Simulation summary

| Formula | Case | Theory | Sc-N bond distance (bond to the leaving group) [Å] | Absolute value of the imaginary frequency [1/cm] |
|---|---|---|---|---|
| the second transition state in the aqueous cleavage of the Sc-N bond of Sc(OH)2(H2O)-NHSc(OH)2(H2O) (a cluster model of ScN) by H3PO4 | 3 further explicit waters, etchant at 1 mol/L, a path on which the metal first binds the new group; at this point: Sc-N breaks and H transfer | B3LYP-D4/C-PCM | 2.872 | 242 |